Calculated properties

compound & symmetry & system & functional & remark & result \\
\hline
CrV₂WN₄ & P6̄m2 & neutral W-on-Cr antisite defect (W_{Cr}), 32-site supercell & DFT-r2SCAN & - & near-Fermi-level density of states (DOS, window half-width ≈ 0.4 eV) 0.482 states/eV per atom \\
Ba4Sr2Ca3 & C2/m & (010) surface, 4.7 Å film & DFT-HSE06 & doubtful: it includes the strain energy of another functional's geometry & surface formation energy 0.3 J/m^2 \\
Mg₆Ag₅Sn & Immm & Sb-on-Sn substitution (SbSn), 1/4 substitution & DFT-r2SCAN & doubtful: two programs disagree under PBEsol & lattice constant b 6.949 Å; cell parameter along the c axis 14.05 Å \\
Sr2Pt4Si3 & C2 & neutral Pt-on-Si antisite (5-fold site), 36-atom cell, from the pure elements & DFT-PBEsol & - & energy of formation 0.8 eV \\
In₂Al₃P₂As₃ & Cm & S-on-P substitution (SP) (next to 4 Al), 1/6 substitution & AM05 & - & calculated max. energy gap near EF 0.347 eV; calculated occupied-unoccupied gap 0.000 eV \\
D88 Zr₅Si₃ & - & Pb-on-Si substitution (PbSi), dopant: Pb, 16.7% & HSE12s+SOC & - & near-Fermi-level density of states (DOS, window half-width ≈ 0.4 eV) 0.421 states/eV per atom \\
MgHfSn₂ & R3̄m & (112̄0) face, 8.3 Å thick film & DFT-PBEsol & - & WF 3.9 eV \\
SrPtSb & P6̄m2 & (112̄0) face, 6.8 Å thick film & DFT-r2SCAN & - & calculated electronic band gap 0.0 eV \\